formula & system & theory & remark & result \\
\hline
F⁻/NH₄⁺ attack on the Si–O bond of Si(NH₂)(OH)₂–OSiH₃ (SiON cluster model) in water & 3 additional explicit water molecules, 1 M preassociated etchant, associative pathway & LC-ωPBE-D3(BJ)/SMD//B3LYP-D4 & this method missed its lab check & G(reactant complex) − G(separated reactants) at 25 °C 18.1 kJ/mol; G(TS1) − G(separated reactants) for Si–F formation at 25 °C 37.9 kJ/mol; free energy of the adduct intermediate relative to the isolated reactants at 25 °C 25.3 kJ/mol; relative free energy of TS2 at 25 °C (Si-O cleavage, separated reactants taken as zero) 63.0 kJ/mol; G_rel of the product complex (25 °C, reference: infinitely separated reactants) 4.5 kJ/mol \\
Si–O bond cleavage in Si(OH)F₂-OSi(OH)₃ (a cluster model of SiO₂) by aqueous F⁻ in the presence of NH₄⁺ & 3 additional explicit water molecules, 1 M preassociated etchant, associative pathway & PBE0-D3(BJ)/SMD//B3LYP-D4 & this method missed its lab check & G(reactant complex) − G(separated reactants) at 25 °C -12.9 kJ/mol; G(TS1) − G(separated reactants) for Si–F formation at 25 °C 16.5 kJ/mol; relative Gibbs energy of intermediate 1 (adduct, 25 °C, separated reactants = 0) -24.8 kJ/mol; ΔG of TS2 vs. separated reactants (Si–O formation, 25 °C) 20.5 kJ/mol; Gibbs free energy change from the separated reactants to the second intermediate, an adduct, at 25 °C 12.3 kJ/mol; G(TS3, 3 H transfers) − ΣG(isolated reactants) at 25 °C 41.0 kJ/mol \\